Computed values

Within DFT (PBEsol), Mg₃Ir₂PdIn₃ [P6̄2m] is found to have a lowest zone-center optical phonon frequency (negative if imaginary) of 72.26 cm-1.
Within SCAN+rVV10, Nb₅Fe [Cmmm] is found to have a volume per atom of 16 A^3/atom.
Within HISS+SOC, Cs₂KAc₃Te₆ [C2/m] (remark: doubtful) is found to have a CBM effective mass of 0.47 m₀.
Within DFT (PBEsol), Pd₂Cl₅F₃ [Cm] (under biaxial strain of -1.2% in the (001) plane) (remark: without LO-TO splitting) is found to have a top zone-centre optical mode of 609 cm-1.
LaAgPt₂Al₂ [Cccm] was studied in r2SCAN-L (remark: doubtful), where its electronic density of states near the Fermi level (within about 0.4 eV) equals 0.562 states/eV per atom.
Within MACE-MPA-0 (machine-learned potential), In₄Al₂P₃Sb₃ [P3m1] (+0.8% uniaxial deformation along [112̄0]) (remark: without LO-TO splitting) is found to have a top zone-centre optical mode of 398 cm-1.
Ti2GaSb3 [P-4m2] (on the lattice of Zr2GaSb3) was studied in DFT (r2SCAN), where its ⟨dNN⟩ equals 2.914 Å and its mean distance between the titanium site and the 9 closest atoms equals 3.010 Å.
ZrMo₂NbN₄ [P4/mmm] was studied in DFT (r2SCAN), where its electronic density of states near the Fermi level (within about 0.2 eV) equals 0.632 states/eV per atom.
Tl3BiSe3 [R3m] was studied in PET-OMAD-S (machine-learned potential), where its lowest zone-center optical phonon frequency (negative if imaginary) equals 25.51 cm-1.
AuTeH [P-1] was studied in HSE06+D3(BJ), where its calculated bandgap energy equals 0.0 eV.
Within GLLB-SC, MgHgZn2Se4 [P3m1] is found to have a hole conductivity effective mass (directional harmonic mean) of 0.315 m₀.
MoVRuC [P3̄m1] was studied in optB86b-vdW, where its formation energy equals -0.2 eV atom⁻¹.
ordered Sn₀.₂₅Ge₀.₇₅Se₀.₇₅Te₀.₂₅ [Pm] was studied in rVV10, where its volume per atom equals 28 A^3/atom.
alpha-B [R-3m] (+0.75% uniaxial strain along [11-20]) was studied in DFT (r2SCAN), where its ΔE vs. the undeformed cell equals 0.495 meV/atom and its stress along the uniaxial loading direction (positive for tension) equals 3.068 GPa.
Within r2SCAN+SOC, ordered BaSr₀.₅Ca₃.₅Cd [I4mm] is found to have a calculated bandgap energy of 0.0 eV.
Within r2SCAN+SOC, ordered ZnS₀.₂₅Se₀.₇₅ [P3m1] (-1.5% (0001) biaxial strain, out-of-plane dimension fixed) is found to have a ΔE vs. the undeformed cell of 5.154 meV/atom and a half-trace of the in-plane stress tensor (compression negative) of -2.590 GPa.